First-principles data

- a-Ge0.25Se0.61S0.14: r²SCAN with HSE06's shift (remark: a learned potential made the glass) n (λ = 1550 nm) 2.349